First-principles data

rev-vdW-DF2 gives an ordered monolayer of the aminosilane C6H17NSi (O-H* + R-SiMe2(NMe2) → O-SiMe2R* + HNMe2, R = ethyl) on 4H-polytype SiC(0001) with every topmost Si atom bearing one OH (coverage 3.05 molecules nm⁻², 1 per surface cell) (remark: this kind of calculation missed its lab check; on the hexagonally stacked one of this polytype's two terraces; such changes were mostly too negative; the uncoated slab has two close forms, which differ in work function) a coating-induced vacuum level shift without band bending of -0.10 eV.

r2SCAN+rVV10 gives a single Se atom on suspended monolayer h-BN with a tetravacancy formed by removing one N and its three nearest neighbours, its 6 edge atoms substituted by O (remark: not checked against measurements) a further energy gain over its best ordinary site (at a site away from the opening, at coarser settings) of 0.21 eV.

ωB97X-D3(BJ) predicts that the reactant complex (RC) for the ligand-exchange reaction MoOF$_4$ + Al(C$_2$H$_5$)$_3$ → MoO(C$_2$H$_5$)F$_3$ + Al(C$_2$H$_5$)$_2$F in the gas phase (calculated as a singlet) has an Al–F separation for the bond created by the reaction of 2.11 Å and a MBO of the Al–F bond that forms in the reaction of 0.19.

HSE06 on r2SCAN geometries predicts that a Ga atom (bonded to 4 O; 2.82 Å from the defect) at interstitial H (charge -1; as H on metal; nearest metals Zn at 1.7 Å, Ga at 1.8 Å, Zn at 2.6 Å, Ga at 2.7 Å and Zn at 2.7 Å) in amorphous Ga-Zn-O with Ga:Zn = 1:1 (remark: such values missed their lab check; a learned potential made the glass; usually not the lowest form at this charge) has a ⁷¹Ga NMR quadrupolar coupling parameter C_Q of -23.5 MHz.

PBE0-D3(BJ)/SMD//B3LYP-D4 with 12 explicit outer waters predicts that aqueous dissociation ([Sn(NH$_3$)(H$_2$O)$_4$]^2+ = [Sn(NH$_3$)(OH)(H$_2$O)$_2$]^+ + H$_2$O + H^+) (remark: the same calculation in ωB97M-V/SMD missed its lab check; the method's mean absolute error on like measurements is 2.2 log units) has an acid dissociation exponent at 25 °C of 0.4.

DD-RSH-CAM predicts that a Sb atom occupying a S lattice site in Ge$_4$S$_3$Se [P$\bar{1}$] (ordered alloy, Wyckoff position 2i, coordinated by 3 Ge at an average distance of 2.44 Å) (remark: may be too deep; a charge may not be stable; this method missed its lab check on levels) has a 0–0 transition energy for electron capture starting from charge state 0 of 1.12 eV, a d$_{FC}$ (electron capture, initial charge state 0) of 0.23 eV, an average phonon energy ⟨ħω⟩ for electron trapping at a defect of charge 0 of 18 meV, a lower-bound estimate of the Huang–Rhys parameter S for electron trapping in charge state 0 of 12.5, a classical electron capture barrier ΔE$_b$ (initial charge 0) of 0.87 eV and a PL band maximum ħω_max for radiative capture of a CBM electron in charge state 0 of 0.89 eV.

harmonic transition-state theory on r2SCAN+rVV10//rev-vdW-DF2 predicts that the reaction SiH2Cl2* → SiHCl2* + H* on Si-terminated CoSi2(111) precovered with 3.4 acac per nm² (1.49 nm² cell, acac: acetylacetonate) (remark: the same calculation in rev-vdW-DF2 missed its lab check on clean surfaces' barriers; the layer has a lower arrangement that the search missed; the surface itself rearranges; counts from the reactant's rearranged layer; the top may be too high, as its layer is in a higher form than the reactant's) has a log10 of the probability of reaction per impinging gas molecule at 300 °C, provided the layer does not block it of -19.2.

DFT-PBEsol predicts that amorphous Ru$_{36}$Al$_{24}$N$_{40}$ (a-Ru$_{36}$Al$_{24}$N$_{40}$) (from a melt-quench simulation) (remark: some light atoms bonded to each other; its elements have begun to separate, so it may depend on the cell's size; a learned potential made the glass) has a density of states at the Fermi energy N(E$_F$) of 0.47 states/(eV atom).

HSE06-D3//r2SCAN+rVV10 gives AlEt3 adsorbed on hydroxylated β-Ga2O3(010), with 5.8 terminal OH and 5.8 bridging OH per nm² (coverage 0.73 per nm², intact) (remark: not checked against measurements; counts from the monomer, though the vapour can be largely dimers) an electronic adsorption energy ΔE$_{ads}$, exothermic negative of -1.80 eV.

DFT-r2SCAN predicts that an In atom (bonded to 6 O; 2.06 Å from the defect) at an O vacancy (charge +2; the missing O was bonded to 2 In and 2 Zn; nearest metals In at 2.1 Å, Zn at 2.2 Å, In at 2.6 Å, Zn at 2.8 Å and In at 3.4 Å) in amorphous In-Ga-Zn oxide (In:Ga:Zn = 5:1:3) (remark: such values missed their lab check, which had only other elements; a learned potential made the glass) has a ¹¹⁵In nuclear quadrupole coupling constant (C_Q) of -81 MHz and an EFG tensor asymmetry of 0.73.

binary-encounter-Bethe (BEB) theory on Hartree-Fock orbitals with an ωB97M-V threshold predicts that gaseous SbMe2(NHtBu) (name: (tert-butylamido)dimethylantimony) (remark: not checked against measurements) has an electron energy at the peak of the ionisation cross section of 71 eV.

r2SCAN+rVV10 predicts that ZnO in the flat-layer P6_3/mmc-type hexagonal structure (planarity imposed), with Na on 16.7% and Y on 16.7% of cation sites (0 GPa, Zn$_{32}$Na$_8$Y$_8$O$_{48}$ quasirandom supercell, single configuration) has a cell volume per cation of 24.69 Å^3 and a c/a axial ratio of 1.280.

ωB97M-V//r2SCAN+rVV10 gives the reaction Hf(dmae)* + F* + Hdmae(g) → Hf(dmae)2* + HF(g) (dmae = 2-dimethylaminoethoxide) at a top Hf atom (originally bonded to 6 F) on HfF$_4$(100) (periodic surface cell, 1.52 nm² in area) (remark: not checked against measurements; a state may be metastable) a reaction energy of the ligand's uptake of 0.04 eV.

r2SCAN+rVV10 predicts that a single aluminum adatom at the B-type step edge, with its triangular microfacet, on zinc (0001) (remark: the adatom is metastable, as it's lower once it enters or rearranges the surface) has a total-energy difference, adatom at the base of the step minus adatom on the terrace of -0.586 eV.

HSE06-D3(BJ)//r2SCAN+rVV10 predicts that the reaction In* + 3 F* + 2 NMe3(g) → In vacancy + InF3(NMe3)2(g) at a top In atom (originally bonded to 6 F) on InF$_3$(01$\bar{1}$2) (periodic surface cell, 1.17 nm² in area) (remark: not checked against measurements) has a total reaction energy per atom removed of 1.94 eV.

r2SCAN ΔSCF predicts that an O atom (of a hydroxyl; neighbours Ga at 1.83 Å (which has 4 O), Zn at 2.01 Å (5 O); H at 1.008 Å; 1.01 Å from the defect) at interstitial H (charge +1; as a hydroxyl; nearest metals Ga at 2.3 Å, Ga at 2.4 Å, Zn at 2.5 Å, Zn at 2.6 Å and Ga at 3.1 Å) in amorphous indium gallium zinc oxide with an atomic ratio of In:Ga:Zn = 1:4:1 (remark: a learned potential made the glass; without the cell's charged background, about 0.2 eV higher per unit of positive charge) has an O 1s core-level binding energy shift relative to the O average in the defect-free film of 1.48 eV.

HSE06 on r2SCAN geometries predicts that an O atom (bonded to 3 In and 1 Ga; 3.30 Å from the defect) at an O vacancy holding one H (charge +1; as H on metal; the missing O was bonded to 1 In, 1 Ga and 1 Zn; nearest metals Zn at 1.8 Å, In at 2.0 Å, Ga at 2.5 Å, Ga at 3.3 Å and In at 3.7 Å) in melt-quenched amorphous InGaZnO$_4$ (quench rate 3 K/ps) (remark: such values missed their lab check; a learned potential made the glass) has a ¹⁷O C_Q of 3.42 MHz.

rev-vdW-DF2 gives HfBr$_4$(g) + 2 SiH$_4$(g) → HfSi$_2$(s) + 2 H$_2$(g) + 4 HBr(g) (remark: this method missed its lab check, putting depositions too far uphill) a reaction energy without zero-point or thermal corrections of 3.39 eV, a reaction free energy at 200 °C with each gas at 1 bar of 1.64 eV, a reaction free energy at 300 °C with each gas at 1 bar of 1.31 eV and a reaction free energy at 400 °C with each gas at 1 bar of 0.97 eV.

rev-vdW-DF2//r2SCAN+rVV10 gives W(CO)$_6$ on defective single-layer MoS$_2$ (unsupported), with 1 in 16 S sites of the top S layer vacant (coverage 0.72 × 10¹⁴ cm⁻², molecular state) (remark: not checked against measurements; at best metastable, as a reacted form is lower in r2SCAN+rVV10) an electronic adsorption energy ΔE$_{ads}$, exothermic negative of -0.40 eV.

rev-vdW-DF2//r2SCAN+rVV10 predicts that the reaction Al(CH3)3(g) → Al(CH3)2* + CH3* (dissociative adsorption; Al(CH3)2 goes to the N atom and CH3 to the In atom) at two top atoms that face each other across a trough (bare In and bare N) on clean InN(10-10) (1.61 nm² cell) (remark: r2SCAN+rVV10 missed its lab check on barriers) has a transition-state energy relative to the adsorbed state of -0.02 eV, an energy of the transition state above the separated reactants of -2.16 eV, a reverse activation energy of 0.03 eV and an overall energy barrier (largest rise from any state to a later one) of 0.00 eV.

rev-vdW-DF2 predicts that an ordered monolayer of the silanetriol C18H40O3Si (O-H* + R-Si(OH)3 → O-Si(OH)2R* + H2O, R = octadecyl) on hydroxylated monoclinic HfO2(-111), with 2.3 terminal OH and 2.3 bridging OH per nm² (remark: this kind of calculation missed its lab check; the silanes aren't cross-linked; at one density or more, protons moved, so the layer isn't quite the equation's product; at one density or more, includes a rearrangement of the surface) has a molecular surface concentration (2.29 or 4.58, whichever has the lower energy per molecule) of 2.29 molecules/nm².

r2SCAN+rVV10 gives the reaction H* + H* → H2(g) (recombinative desorption) at two bonded surface atoms (Ga-H and As-H) on otherwise clean GaAs(110), strained by −1.5% in its plane (1.31 nm² cell) (remark: not checked against measurements) an energy of reaction to the separated products of 0.15 eV, a reaction energy with products still adsorbed of 0.07 eV and a desorption energy of the volatile product of 0.08 eV.

DFT-r2SCAN gives an In atom (bonded to 5 O; to 6 O without the defect; 2.47 Å from the defect) at an O vacancy holding one H (charge +1; as H on metal; the missing O was bonded to 1 In, 1 Ga and 2 Zn; nearest metals Ga at 1.8 Å, Zn at 2.2 Å, In at 2.5 Å, Zn at 2.9 Å and Ga at 3.2 Å) in amorphous In-Ga-Zn oxide (In:Ga:Zn = 1:1:2) (remark: not checked against measurements; a learned potential made the glass; without the cell's charged background, about 0.2 eV higher per unit of positive charge; with the core hole its sign may differ) an initial-state In 1s core-level binding energy shift relative to the In average in the defect-free film of 0.48 eV and a change in the atom's initial-state In 1s binding energy on introducing the defect of 0.52 eV.

DFT-r2SCAN predicts that an O atom (bonded to 1 In and 3 Zn; 3.62 Å from the defect) at an O vacancy (charge +2; the missing O was bonded to 1 In and 3 Zn; nearest metals Zn at 2.2 Å, In at 2.3 Å, Zn at 2.3 Å, Zn at 2.5 Å and Zn at 3.3 Å) in amorphous In-Zn-O with In:Zn = 1:5 (remark: not checked against measurements; a learned potential made the glass; without the cell's charged background, about 0.2 eV higher per unit of positive charge; with the core hole its sign may differ) has an initial-state O 1s core-level binding energy shift relative to the O average in the defect-free film of 0.29 eV and a change in the atom's initial-state O 1s binding energy on introducing the defect of -0.14 eV.